DFT results

binary-encounter-Bethe (BEB) theory on Hartree-Fock orbitals with an ωB97M-V threshold run on gaseous TaCl5(NH3), name: amminepentachlorotantalum (remark: not checked against measurements; its ionization threshold is unsure; Hartree-Fock's electronic state may differ from DFT's) finished: electron-impact TICS at 12 eV = 0.160 Å², electron-impact TICS at 15 eV = 2.11 Å², electron-impact TICS at 20 eV = 7.30 Å², electron-impact TICS at 30 eV = 14.4 Å², electron-impact TICS at 50 eV = 20.2 Å², electron-impact TICS at 70 eV = 21.4 Å²